Calculated properties

DFT-r2SCAN predicts that a sheet of S2Se2SnZr has a ⟨dNN⟩ of 2.617 Å, an out-of-plane distance between the outermost atoms of 3.196 Å, a lattice parameter a of 3.740 Å, a b-axis lattice constant of 6.604 Å and a mean bond length between the Zr site and its 6 nearest neighbours of 2.633 Å.
rev-vdW-DF2 predicts that a sheet of Ge2MnSe4 has a ⟨dNN⟩ of 2.532 Å, an out-of-plane distance between the outermost atoms of 10.63 Å, a lattice parameter a of 3.658 Å and a mean bond length between the Se site and its 3 nearest neighbours of 2.530 Å.
DFT-PBE predicts that a sheet of PtS2 has a ⟨dNN⟩ of 2.403 Å, an out-of-plane distance between the outermost atoms of 2.464 Å, a lattice parameter a of 3.573 Å and a mean bond length between the S site and its 3 nearest neighbours of 2.403 Å.
DFT-PBEsol gives orthorhombic ruthenium platinum oxide (RuPtO4) in Cmmm (+1.5% uniaxial deformation along [010], cell otherwise fixed) a ⟨dNN⟩ of 1.961 Å, a minimum first-shell distance around Pt of 2.007 Å and a distance from platinum to the furthest atom in its first coordination sphere of 2.012 Å.
DFT-PBE gives a sheet of GePbS2Se2 (+0.8% equibiaxial in-plane strain) a ⟨dNN⟩ of 2.566 Å, an out-of-plane distance between the outermost atoms of 3.332 Å, a minimum first-shell distance around Se of 2.581 Å and a distance from selenium to the furthest atom in its first coordination sphere of 2.823 Å.
rev-vdW-DF2 gives monoclinic ordered SnS0.25Se0.25Te1.5 in Pm (using the Mo4SSeTe6 cell parameters) a ⟨dNN⟩ of 2.832 Å and a mean bond length between the Sn site and its 6 nearest neighbours of 3.003 Å.
DFT-r2SCAN gives tetragonal ordered Ta0.5Nb0.5C in P4/mmm (using the TaNbN2 cell parameters) a ⟨dNN⟩ of 2.203 Å and a mean bond length between the C site and its 6 nearest neighbours of 2.204 Å.
DFT-PBEsol gives tetragonal barium orthotitanate in I4/mmm (using the Ba2HfO4 cell parameters) a ⟨dNN⟩ of 2.233 Å and a mean bond length between the Ti site and its 6 nearest neighbours of 2.037 Å.
DFT-PBEsol gives NbAg in P4/mmm (+3% biaxial strain in the (001) plane, other dimensions held) a ⟨dNN⟩ of 2.825 Å, a minimum first-shell distance around Ag of 2.825 Å and a distance from silver to the furthest atom in its first coordination sphere of 2.998 Å.
DFT-r2SCAN gives hexagonal tungsten molybdenum nitride (W4Mo3N7) in P-6m2 (+2.4% biaxial strain parallel to (11-20), zero out-of-plane strain) a ⟨dNN⟩ of 2.192 Å, a minimum first-shell distance around Mo of 2.263 Å and a distance from molybdenum to the furthest atom in its first coordination sphere of 2.343 Å.
r2SCAN+rVV10 predicts that rhombohedral CPbSiSn in R3m (+2.25% shear, axes [1-100] and [0001]) has a ⟨dNN⟩ of 2.229 Å, a minimum first-shell distance around C of 1.904 Å and a distance from carbon to the furthest atom in its first coordination sphere of 1.905 Å.
DFT-PBE gives orthorhombic ordered Hf0.25Zr0.75O2 in Pmm2 (+6.75% shear, axes [100] and [010]) a ⟨dNN⟩ of 2.070 Å, a minimum first-shell distance around Zr of 2.071 Å and a distance from zirconium to the furthest atom in its first coordination sphere of 2.078 Å.
DFT-PBEsol gives monoclinic intermetallic AlAg in C2/m (using the AlCu cell parameters) a ⟨dNN⟩ of 2.412 Å and a mean first-shell distance at the Ag site of 2.577 Å.
DFT-PBEsol gives orthorhombic BrCaMnP in Pmm2 (using the CaMnAsBr cell parameters) a ⟨dNN⟩ of 2.685 Å and a mean bond length between the P site and its 6 nearest neighbours of 2.867 Å.
DFT-PBEsol gives trigonal intermetallic MnFe2Ni9 in P-3m1 (+1.5% biaxial strain parallel to (0001), zero out-of-plane strain) a ⟨dNN⟩ of 2.474 Å, a minimum first-shell distance around Fe of 2.476 Å and a distance from iron to the furthest atom in its first coordination sphere of 2.508 Å.
DFT-PBEsol predicts that tetragonal zirconium nickel silicide (ZrNiSi2) in P4/mmm (using the TiNiSi2 cell parameters) has a ⟨dNN⟩ of 2.571 Å and a mean bond length between the Zr site and its 12 nearest neighbours of 2.603 Å.
DFT-PBEsol gives orthorhombic intermetallic Fe3Co3Pt2 in Pmmm (+2.25% uniaxial deformation along [100], cell otherwise fixed) a ⟨dNN⟩ of 2.563 Å, a minimum first-shell distance around Pt of 2.574 Å and a distance from platinum to the furthest atom in its first coordination sphere of 2.616 Å.
DFT-PBE predicts that rhombohedral ordered Sn0.25Si0.25Ge0.5 in R-3m (+2.25% biaxial strain parallel to (0001), zero out-of-plane strain) has a ⟨dNN⟩ of 2.548 Å, a minimum first-shell distance around Ge of 2.460 Å and a distance from germanium to the furthest atom in its first coordination sphere of 2.698 Å.
DFT-PBEsol predicts that rhombohedral intermetallic K2Mg3Ga3 in R3m (+2.25% shear, axes [11-20] and [1-100]) has a ⟨dNN⟩ of 3.045 Å, a minimum first-shell distance around Mg of 3.047 Å and a distance from magnesium to the furthest atom in its first coordination sphere of 3.646 Å.
DFT-PBEsol predicts that tetragonal yttrium scandium indium nitride (YSc2InN4) in I-4m2 (-3% uniaxial deformation along [110], cell otherwise fixed) has a ⟨dNN⟩ of 2.229 Å, a minimum first-shell distance around Y of 2.283 Å and a distance from yttrium to the furthest atom in its first coordination sphere of 2.389 Å.
DFT-PBEsol gives BaSrTi2O6 in I4mm (+3.6% shear strain between [100] and [001]) (remark: doubtful: the cells may differ in a second way, such as a distortion that only some of them made, so their differences needn't come from the stated change) a ⟨dNN⟩ of 2.057 Å, a minimum first-shell distance around Ba of 2.739 Å and a distance from barium to the furthest atom in its first coordination sphere of 2.891 Å.
DFT-PBEsol predicts that trigonal intermetallic Co4Cu3 in P3m1 (+1.5% shear, axes [1-100] and [11-20]) has a ⟨dNN⟩ of 2.423 Å, a minimum first-shell distance around Cu of 2.454 Å and a distance from copper to the furthest atom in its first coordination sphere of 2.543 Å.
DFT-r2SCAN predicts that orthorhombic zirconium titanium vanadium silicide (ZrTiVSi3) in Amm2 (+2.25% shear, axes [001] and [010]) has a ⟨dNN⟩ of 2.613 Å, a minimum first-shell distance around Zr of 2.751 Å and a distance from zirconium to the furthest atom in its first coordination sphere of 2.915 Å.
DFT-PBEsol gives orthorhombic manganese cobalt nickel phosphide (Mn2CoNiP2) in Pmn2_1 (+4.5% biaxial strain parallel to (001), zero out-of-plane strain) a ⟨dNN⟩ of 2.256 Å, a minimum first-shell distance around Co of 2.189 Å and a distance from cobalt to the furthest atom in its first coordination sphere of 2.799 Å.